We ran r2SCAN+rVV10 on Cu2VTe3 (P21/m) and found that its NN Cu–Cu separation is 2.54 Å, its dNN(Cu–Te) is 2.56 Å and its dNN(V–Te) is 2.62 Å.

When Mn5Se8 (P-3m1, trigonal) is calculated with r2SCAN, the density of states at the Fermi level is 0.33 per eV per atom.